At the r²SCAN ΔSCF on r²SCAN+rVV10 geometries level, a C atom (in CH2O; bonded to 2 H and O, and to 2 Ta of the surface) of the adsorbed product of the step OMe* → H2C=O* + H* (earlier: OMe is adsorbed alone) on bare Ta(110) (coverage 0.81 per nm²) (remark: not checked against measurements; the product may have lower forms) shows a core-level C 1s binding-energy shift (relative to C bonded to 3 H and O in gaseous MeOH, after adding the adsorbate-free surface's work function) of -2.37 eV, an initial-state part of the C 1s shift (relative to C bonded to 3 H and O in gaseous MeOH, after adding the adsorbate-free surface's work function) of 1.73 eV and a final-state (screening) part of the C 1s shift (relative to C bonded to 3 H and O in gaseous MeOH, after adding the adsorbate-free surface's work function) of -4.10 eV.
According to HSE06 on r²SCAN+rVV10 geometries, zinc blende ZnO doped with 4.17% Mn on the cation sites (fully relaxed, single Zn₄₆Mn₂O₄₈ SQS) (remark: not checked against measurements) has an energy relative to the wurtzite phase of 22.7 meV per formula unit.